First-principles data

Sr4Sb2Te(100) surface (space group I-42d) | the study of adsorption in HSE06+D4 (starting from r2SCAN's structures) (remark: at this coverage) | E_ads(H) from HSE06+D4: 0.68 eV
LaIr4B4(100) surface (space group P42/n) | the study of adsorption in HSE06+D4 (starting from r2SCAN's structures) | E_ads(H) from HSE06+D4: -0.48 eV | E_ads(S) from HSE06+D4: -1.56 eV | ΔE_H* − ΔE_S* at the HSE06-D4 level: 1.08 eV
Ba2Nb5O9(001) surface (space group P4/mmm) | the study of adsorption in HSE06+D4 (starting from r2SCAN's structures) | E_ads(H) from HSE06+D4: -0.01 eV
HfNb3C4 (space group Pm-3m), (100) surface | the study of adsorption in HSE06+D4 (starting from r2SCAN's structures) (remark: on one of two sides that nearly tie) | E_ads(H) from HSE06+D4: 0.04 eV
PbGaO(BO3) (space group Pnma), (101) face | the study of adsorption in HSE06+D4 (starting from r2SCAN's structures) | E_ads(H) from HSE06+D4: 0.214 eV
Ag2CdGeTe2Se2(100) surface (space group C2) | the study of adsorption in HSE06+D4 (starting from r2SCAN+rVV10's structures) | E_ads(H) from HSE06+D4: 1.19 eV
Al2GeTe(110) surface (space group I-42d) | the study of adsorption in HSE06+D4 (starting from r2SCAN's structures) | E_ads(H) from HSE06+D4: -0.13 eV
wolframite-type indium vanadate(010) surface | the study of adsorption in HSE06+D4 (starting from r2SCAN's structures) | E_ads(H) from HSE06+D4: -1.08 eV
β-aluminum titanate(011) surface (space group Cmcm) | the study of adsorption in HSE06+D4 (starting from r2SCAN's structures) | E_ads(H) from HSE06+D4: -0.169 eV
K2PdC2 (space group P-3m1), (10-10) surface | the study of adsorption in HSE06+D4 (starting from r2SCAN's structures) | E_ads(H) from HSE06+D4: 0.61 eV
TaW3B4 (space group Pmm2), (001) surface | the study of adsorption in HSE06+D4 (starting from r2SCAN's structures) | E_ads(H) from HSE06+D4: -0.62 eV
ZnAlSbTe(010) surface (space group Pmn21), slab: large | the study of adsorption in HSE06+D4 (starting from r2SCAN+rVV10's structures) | E_ads(H) from HSE06+D4: 1.47 eV
Cd2GeS4(101) surface (space group I-42m) | the study of adsorption in HSE06+D4 (starting from r2SCAN's structures) | E_ads(H) from HSE06+D4: 1.03 eV
stannite Cu2HgGeTe4(102) surface | the study of adsorption in HSE06+D4 (starting from r2SCAN's structures) (remark: at this coverage) | E_ads(H) from HSE06+D4: -0.15 eV
AlSiCN(110) surface (space group Pmn21), slab: large | the study of adsorption in HSE06+D4 (starting from r2SCAN's structures) | E_ads(H) from HSE06+D4: -1.05 eV
Hf4NiN2(130) surface (space group Cmcm) | the study of adsorption in HSE06+D4 (starting from r2SCAN's structures) | E_ads(H) from HSE06+D4: -1.35 eV